Computed values

Compound  Case  Functional  Remark  log10[uptake rate on W(110) / uptake rate on SiO<sub>2</sub>] at 150 °C  log10[uptake rate on W(110) / uptake rate on SiO<sub>2</sub>] at 250 °C  log10[uptake rate on W(110) / uptake rate on SiO<sub>2</sub>] at 350 °C
bare W(110) versus amorphous SiO2 with 4.1 OH per nm²  initial uptake of methoxo(methyl)bis(methylcyclopentadienyl)hafnium after the inhibitor aniline (100 Pa; a full layer wherever it stays), precursor at 10 Pa  transition-state theory on rev-vdW-DF2//r2SCAN+rVV10 (no better than guessing on published processes)  this method missed its lab check on sticking probabilities; first steps on ideal surfaces, not a film's selectivity; one patch of a glass that a learned potential made; the reference surface relaxed to a lower form; the slab has a lower form; this approach missed its lab check on selectivity; uptake on W(110) may be too high  -4.5  -4.3  -3.7